Lu-Ga compound Lu<sub>5</sub>Ga<sub>3</sub> (P6<sub>3</sub>/mcm), (10-11) facet
functional: r2SCAN meta-GGA
work function: 3.16 eV

interface between Sr<sub>3</sub>Nb and ZrO<sub>2</sub>
functional: r2SCAN meta-GGA
remark: a learned potential made the glass; this method failed a lab check: effective work function on HfO₂
effective work function: 3.55 eV